Computed values

Within LAK on r2SCAN geometries, an O atom (bonded to 1 In and 3 Zn; 3.18 Å from the defect) at interstitial H (charge +1; as a hydroxyl; nearest metals Zn at 2.3 Å, Ga at 2.4 Å, Zn at 2.8 Å, In at 3.0 Å and Ga at 3.1 Å) in am-InGaZnO<sub>4</sub> (remark: such values missed their lab check; a learned potential made the glass; the structure isn't a minimum in HSE06; includes a lasting rearrangement of the glass) is found to have an electric quadrupole coupling constant C_Q of the O-17 nucleus of 1.55 MHz.
Within r2SCAN, an O atom (bonded to 1 In, 1 Ga and 1 Zn at 1.83 to 2.04 Å) in a-InGaZnO (In:Ga:Zn = 3:1:2) (pristine, quenched model 5) (remark: such values missed their lab check; a learned potential made the glass) is found to have an electric quadrupole coupling constant C_Q of the O-17 nucleus of 3.96 MHz and an asymmetry parameter of the nuclear quadrupole interaction of 0.59.